compound & symmetry & case & functional & length of lattice vector a [Å] & length of lattice vector c [Å] & average nearest-neighbor distance at the 14-coordinate dopant site [Å] & per-atom volume change ΔV/V$_{0}$ [%] \\
\hline
ordered TiPdIn$_{0.5}$Ga$_{0.5}$ & P$\bar{6}$m2, #187 & $\mathrm{Zr_{Ti}}$ defect, 1 out of 12 & r2SCAN & 4.545 & 5.489 & 2.968 & 1.014 \\